First-principles data

* adsorbate-free Pt(111), intact adsorbed SiMe3Cl, coverage 0.94 per nm²: r2SCAN on r2SCAN+rVV10 geometries (remark: at best metastable, as a reacted form is lower) post-adsorption work function φ 4.62 eV